First-principles data

## CaGeIn4O8 (R3m)
SevenNet-l3i5 (machine-learned potential) results
formation energy: -1.7 eV per atom

## ordered Mg0.25Zn0.75O (I4/mmm)
GGA-PBEsol results
formation energy: -1.7 eV per atom

## Ga5Al2PAs6 (R3m)
r²SCAN results
formation energy: -0.5 eV per atom

## Zn4MgS4Te (R3m)
HSE results
formation energy: -1.0 eV per atom

## AuRhTi (C2/c)
HSE results
formation energy: -0.6 eV per atom

## yttrium scandate (YScO3) (P6_3/mmc)
SCAN+rVV10 results
formation energy: -4.0 eV per atom

## SnZnCu2S3Se (P1)
r2SCAN+SOC results
remark: doubtful: it includes the strain energy of another functional's geometry
formation energy: -0.6 eV per atom

## Ti2Mo2Rh (I4/mmm)
vdW-DF2 results
remark: doubtful: it includes the strain energy of another functional's geometry
formation energy: -0.4 eV per atom

## GaAlZn3CdNa2S8 (P1)
AM05 results
remark: doubtful: it includes the strain energy of another functional's geometry
formation energy: -0.8 eV per atom

## LaAuO3 (R-3c)
r²SCAN results
formation energy: -1.8 eV per atom

## ZnCuMn3Hf (R3m)
PET-OMat-S (machine-learned potential) results
formation energy: -0.1 eV per atom

## Ta8CuRuRh2 (I4/mmm)
PET-MAD-S 1.6 (machine-learned potential) results
formation energy: -0.2 eV per atom

## ZnCuPtHf (F-43m)
LDA results
remark: doubtful: it includes the strain energy of another functional's geometry
formation energy: -0.5 eV per atom

## Ta2Nb2TiN5 (P3m1)
PET-OMAD-S (machine-learned potential) results
formation energy: -1.4 eV per atom

## Nb7W (I4/mmm)
HSE results
remark: doubtful: it includes the strain energy of another functional's geometry
formation energy: 0.0 eV per atom

## ZrZn2O4 (Fd-3m)
r²SCAN results
formation energy: -2.4 eV per atom